Simulation summary

When gaseous SiBr2⁺ (doublet, cation of: dibromosilylene) is calculated with ωB97X-D3(BJ), the silicon–bromine distance (centre to ligand) is 2.117 angstrom and the Br–Si–Br angle is 122 degrees. We ran ωB97X-D3(BJ) on the transition state of the gas-phase insertion SiBr4 + SiCl2 → SiBr3SiBrCl2 (singlet path) and found that its length of the breaking Si–Br bond is 2.29 angstrom, its Mayer bond order of the scissile silicon–bromine bond is 0.95, its Si–Si bond-forming distance is 2.61 angstrom, its Mayer bond order of the forming Si-Si bond is 0.55, its forming Si–Br bond length is 2.67 angstrom and its Mayer bond order (MBO) of the Si–Br bond being formed is 0.44. We ran ωB97X-D3(BJ) on the reactant complex of the gas-phase reaction MoO2Br2 + Si(CH3)(OSiH3)3 → MoO2(CH3)Br + SiBr(OSiH3)3 (singlet; second reactant: a molecular model of a methyl; surface modeled: a low-k organosilicate) and found that its r(Si–Br) for the bond made in the reaction is 4.23 angstrom and its Mayer bond order for the silicon–bromine bond established in the course of the reaction is 0.00. When gaseous SiBr2I (name: dibromoiodosilyl radical) is calculated with ωB97X-D3(BJ), the silicon–bromine distance (centre to ligand) is 2.205 angstrom, the r(Si-I) is 2.410 angstrom, the Br–Si–Br angle is 109 degrees and the θ(Br–Si–I) is 110 degrees.